- solid V(C8H7F3NO2)3 (C8H7F3NO2 has SMILES Cc1nc(C=C([O-])C(F)(F)F)oc1C), crystalline molecular solid, P21/c symmetry, primitive-cell Z = 4: rev-vdW-DF2 mean V–O bond distance 1.968 Å, mean V–N bond distance 2.097 Å, shortest intermolecular N···H distance 2.60 Å, shortest intermolecular F···C distance 2.98 Å, shortest intermolecular d(C···C) 3.33 Å